Calculated properties

DFT (r2SCAN) predicts that Sc4InN5 in I4/m has a calculated direct gap E_g,dir of 1.839 eV.
BEEF-vdW predicts that fct CoPt (uniaxial strain ∥ [110]: -1.2%) (remark: without LO-TO splitting) has a maximum zone-center phonon frequency (no LO-TO splitting) of 206 cm^-1.
hybrid DFT (HSE06) predicts that Ga4P3Sb in Amm2, #38 has a calculated bandgap energy of 0.9 eV.
DD-r²SCANH predicts that BaCaS2 in R-3m, #166 ((0001) biaxial strain, ε_∥ = +1.6%, ε_⊥ = 0) has a calculated bandgap energy of 3.9 eV.